First-principles data

[DFT (r2SCAN)] non-crystalline InGaZnO4, O atom (bonded to 2 In and 1 Ga; 2.60 Å from the defect) at an O vacancy (charge +2; the missing O was bonded to 3 In and 1 Zn; nearest metals In at 2.1 Å, Zn at 2.2 Å, In at 2.4 Å, In at 2.9 Å and Ga at 3.0 Å) (remark: not checked against measurements; a learned potential made the glass; without the cell's charged background, about 0.2 eV higher per unit of positive charge; with the core hole its sign may differ): initial-state O 1s binding-energy shift (relative to its element's mean in the defect-free film) = -0.22 eV, initial-state O 1s binding-energy shift (relative to the same atom without the defect) = 0.18 eV